Computed values

## HfO5S [No. 62]
DFT (r2SCAN) results
formation energy: -2.42 eV per atom

## NpNa5O6 [No. 12]
DFT (r2SCAN) results
formation energy: -2.27 eV per atom

## Mo2WSe6 [No. 187]
r²SCAN+rVV10 results
formation energy: -0.70 eV per atom

## CuTe2 [No. 205]
DFT (r2SCAN) results
formation energy: -0.01 eV per atom